Simulation summary

[PBEsol] Co2Y5Si (Fmmm, No. 69), Cu atom occupying a Co lattice site (site 1 of 2), 1-in-8 replacement: substitution energy = -0.10 eV
[optB88-vdW] Ti3Hf3GeSi2 (P31m, No. 157), Zr atom occupying a Hf lattice site, 1-in-9 replacement (remark: doubtful: it includes the strain energy of another functional's geometry): substitution energy = -0.15 eV
[r2SCAN+SOC] Ga6Co5Fe (C2/m, No. 12), Cd atom occupying a Ga lattice site (next to 6 Co and 2 Fe), 1-in-12 replacement: substitution energy = 1.72 eV
[PBEsol] Al2Mn (Cmcm, No. 63), Tl atom occupying an Al lattice site (next to 6 Al and 6 Mn), 1-in-24 replacement (remark: not the ground state): substitution energy = 2.10 eV
[r2SCAN] AuIn2 (Fm-3m), Rh substituting for In, 1 in 16 (remark: doubtful): substitution energy = 1.24 eV
[PBEsol] HfSe (I41md), I substituting for Se, 1 in 18: substitution energy = 2.86 eV
[r2SCAN] Fe11Si5 (Pm-3m, No. 221), Pb atom occupying a Fe lattice site (next to 8 Fe), 1-in-22 replacement: substitution energy = 4.77 eV
[LDA] Ta2Si (I4/mcm), V substituting for Si, 1 in 8 (remark: doubtful: it includes the strain energy of another functional's geometry): substitution energy = 2.38 eV
[HSE06] In3Hf2Mg (Cmmm, No. 65), Li atom occupying a Mg lattice site, 1-in-6 replacement: substitution energy = -0.17 eV
[r2SCAN] HgMgO2 (R-3m, No. 166), Cu atom occupying a Mg lattice site, 1-in-13 replacement: substitution energy = 5.23 eV
[PBEsol] TiCoNiAl (F-43m), Pd substituting for Co, 1 in 8: substitution energy = -0.21 eV
[PET-MAD-S 1.6 (machine-learned potential)] SnGa4Sb2Te (I-42m, No. 121), I atom occupying a Te lattice site, 1-in-4 replacement: substitution energy = 0.75 eV
[TM] HfTi3C2Se2 (P3m1), B substituting for C (next to 3 Hf and 3 Ti), 1 in 8 (remark: doubtful: it includes the strain energy of another functional's geometry): substitution energy = 0.66 eV
[OFR2] fergusonite lutetium orthotantalate (C2/c, No. 15), Zn atom occupying a Ta lattice site, 1-in-4 replacement (remark: doubtful: it includes the strain energy of another functional's geometry): substitution energy = 10.66 eV
[r2SCAN] ZnNi4U (F-43m, No. 216), In atom occupying a Zn lattice site, 1-in-4 replacement: substitution energy = 0.30 eV
[r2SCAN] AuPd3La2Sb4 (C222, No. 21), As atom occupying a Sb lattice site (site 2 of 3), 1-in-12 replacement: substitution energy = -0.16 eV
[r2SCAN+D4] Al4InPAs4 (Cm, No. 8), Se atom occupying a P lattice site, 1-in-5 replacement (remark: doubtful: it includes the strain energy of another functional's geometry): substitution energy = 0.77 eV
[PBEsol] PtRh2LaB (P2/m, No. 10), Hf atom occupying a La lattice site, 1-in-6 replacement: substitution energy = 0.09 eV
[PBEsol] ilmenite magnesium titanium trioxide, Ba atom occupying a Mg lattice site, 1-in-14 replacement: substitution energy = 1.62 eV
[r2SCAN] KInO2 (R-3m), Al substituting for In, 1 in 7: substitution energy = -2.59 eV
[LDA] ZnRh2Ta (I4/mmm, No. 139), Pt atom occupying a Rh lattice site, 1-in-16 replacement (remark: doubtful: it includes the strain energy of another functional's geometry): substitution energy = -0.12 eV
[r2SCAN] WTa2Hf2C5 (R-3m, No. 166), vanadium atom occupying a W lattice site, 1-in-4 replacement: substitution energy = -1.53 eV
[r2SCAN] stannite AZTS, Pt atom occupying an Ag lattice site, 1-in-8 replacement: substitution energy = 1.47 eV
[rVV10] AgNCO (P21/m, No. 11), As atom occupying a N lattice site, 1-in-8 replacement: substitution energy = 1.38 eV